Relaxed structures from a DFT study of CH3CH(CH3)NCH adsorbed on Al-terminated NiAl(100)

They can include metastable forms and reference structures, such as a clean host or a free molecule. Learned potentials proposed many of the starting structures, and made any amorphous part.

A slab (Al48C4H8NNi36), relaxed in rev-vdW-DF2 with the first 48 atoms held:
97
Lattice="10.3862 0 0 -3.9947 9.5872 0 0 0 27.5" pbc="T T F"
Al 1.997 0.4 6
Al 5.992 1.198 6
Al -0.399 1.997 6
Al 3.595 2.796 6
Al 7.59 3.595 6
Al 1.198 4.394 6
Al 5.193 5.193 6
Al -1.198 5.992 6
Al 2.796 6.791 6
Al 6.791 7.59 6
Al 0.399 8.389 6
Al 4.394 9.188 6
Ni 0 0 7.44
Ni 3.995 0.799 7.44
Ni 7.989 1.598 7.44
Ni 1.598 2.397 7.44
Ni 5.593 3.196 7.44
Ni -0.799 3.995 7.44
Ni 3.196 4.794 7.44
Ni 7.19 5.593 7.44
Ni 0.799 6.392 7.44
Ni 4.794 7.19 7.44
Ni -1.598 7.989 7.44
Ni 2.397 8.788 7.44
Al 1.997 0.4 8.881
Al 5.992 1.198 8.881
Al -0.399 1.997 8.881
Al 3.595 2.796 8.881
Al 7.59 3.595 8.881
Al 1.198 4.394 8.881
Al 5.193 5.193 8.881
Al -1.198 5.992 8.881
Al 2.796 6.791 8.881
Al 6.791 7.59 8.881
Al 0.399 8.389 8.881
Al 4.394 9.188 8.881
Ni 0 0 10.321
Ni 3.995 0.799 10.321
Ni 7.989 1.598 10.321
Ni 1.598 2.397 10.321
Ni 5.593 3.196 10.321
Ni -0.799 3.995 10.321
Ni 3.196 4.794 10.321
Ni 7.19 5.593 10.321
Ni 0.799 6.392 10.321
Ni 4.794 7.19 10.321
Ni -1.598 7.989 10.321
Ni 2.397 8.788 10.321
Al 2.029 0.399 11.79
Al 5.953 1.194 11.752
Al -0.365 1.995 11.768
Al 3.566 2.794 11.789
Al 7.579 3.633 11.752
Al 1.171 4.377 11.776
Al 5.184 5.221 11.789
Al -1.206 5.963 11.783
Al 2.802 6.823 11.776
Al 6.804 7.561 11.79
Al 0.424 8.407 11.783
Al 4.41 9.157 11.768
Ni 7.972 1.609 12.98
Ni 5.578 3.205 13.199
Ni 3.131 4.837 13.176
Ni 0.797 6.393 13.219
Ni -1.53 7.944 13.211
Ni -3.969 9.57 13.197
Ni 1.575 2.363 13.349
Ni -0.848 3.907 13.318
Ni 4.817 7.224 13.348
Ni 2.458 8.867 13.317
Ni 4.014 0.839 13.366
Ni 7.161 5.56 13.366
Al 2 0.334 14.639
Al 6.067 1.266 14.631
Al 3.588 2.873 14.636
Al 7.557 3.501 14.631
Al 1.175 4.404 14.617
Al 5.119 5.171 14.637
Al -1.178 5.954 14.624
Al 2.779 6.809 14.617
Al 6.852 7.613 14.639
Al 0.442 8.384 14.624
Al -0.437 1.927 14.691
Al 4.444 9.249 14.69
C 8.558 1.218 16.011
N 7.287 2.066 16
H 8.878 1.001 17.041
H 5.845 3.033 17.134
C 6.747 2.426 17.348
H 5.586 0.592 17.554
H 8.008 4.193 17.56
C 6.308 1.192 18.134
C 7.722 3.299 18.138
H 7.161 0.546 18.387
H 8.641 2.752 18.394
H 5.82 1.494 19.072
H 7.254 3.637 19.074

A slab (Al48C4H8NNi36), relaxed in rev-vdW-DF2 with the first 48 atoms held:
97
Lattice="10.3862 0 0 -3.9947 9.5872 0 0 0 27.5" pbc="T T F"
Al 1.997 0.4 6
Al 5.992 1.198 6
Al -0.399 1.997 6
Al 3.595 2.796 6
Al 7.59 3.595 6
Al 1.198 4.394 6
Al 5.193 5.193 6
Al -1.198 5.992 6
Al 2.796 6.791 6
Al 6.791 7.59 6
Al 0.399 8.389 6
Al 4.394 9.188 6
Ni 0 0 7.44
Ni 3.995 0.799 7.44
Ni 7.989 1.598 7.44
Ni 1.598 2.397 7.44
Ni 5.593 3.196 7.44
Ni -0.799 3.995 7.44
Ni 3.196 4.794 7.44
Ni 7.19 5.593 7.44
Ni 0.799 6.392 7.44
Ni 4.794 7.19 7.44
Ni -1.598 7.989 7.44
Ni 2.397 8.788 7.44
Al 1.997 0.4 8.881
Al 5.992 1.198 8.881
Al -0.399 1.997 8.881
Al 3.595 2.796 8.881
Al 7.59 3.595 8.881
Al 1.198 4.394 8.881
Al 5.193 5.193 8.881
Al -1.198 5.992 8.881
Al 2.796 6.791 8.881
Al 6.791 7.59 8.881
Al 0.399 8.389 8.881
Al 4.394 9.188 8.881
Ni 0 0 10.321
Ni 3.995 0.799 10.321
Ni 7.989 1.598 10.321
Ni 1.598 2.397 10.321
Ni 5.593 3.196 10.321
Ni -0.799 3.995 10.321
Ni 3.196 4.794 10.321
Ni 7.19 5.593 10.321
Ni 0.799 6.392 10.321
Ni 4.794 7.19 10.321
Ni -1.598 7.989 10.321
Ni 2.397 8.788 10.321
Al 2.033 0.398 11.786
Al 5.95 1.194 11.753
Al -0.379 1.995 11.768
Al 3.571 2.795 11.782
Al 7.577 3.634 11.755
Al 1.169 4.378 11.777
Al 5.188 5.214 11.788
Al -1.203 5.961 11.784
Al 2.803 6.824 11.774
Al 6.808 7.556 11.786
Al 0.426 8.407 11.783
Al 4.407 9.167 11.767
Ni 7.949 1.62 12.997
Ni 5.587 3.191 13.229
Ni 3.128 4.843 13.184
Ni 0.802 6.399 13.218
Ni -1.525 7.944 13.206
Ni -3.958 9.564 13.187
Ni 1.561 2.36 13.322
Ni -0.862 3.911 13.331
Ni 4.82 7.231 13.322
Ni 2.453 8.87 13.321
Ni 4.029 0.829 13.37
Ni 7.181 5.548 13.372
Al 2.004 0.335 14.632
Al 3.566 2.868 14.587
Al 1.171 4.402 14.614
Al 5.127 5.187 14.61
Al -1.168 5.963 14.632
Al 2.788 6.813 14.616
Al 6.855 7.609 14.631
Al 0.441 8.38 14.637
Al 6.074 1.254 14.675
Al -0.428 1.923 14.674
Al 7.553 3.491 14.673
Al 4.452 9.242 14.668
C 8.593 1.196 15.993
N 7.314 2.035 16.065
H 8.934 0.948 17.011
H 5.325 3.722 17.213
H 4.809 2.014 17.261
C 6.962 2.304 17.497
H 7.76 4.318 17.648
C 5.518 2.745 17.685
H 8.972 3.043 17.948
H 7.09 1.338 18.022
C 7.922 3.327 18.107
H 5.298 2.841 18.759
H 7.75 3.425 19.189
